V7Ru (#229) by r2SCAN => saturation magnetization 0.14 T, spin polarization of the density of states at the Fermi level -17 %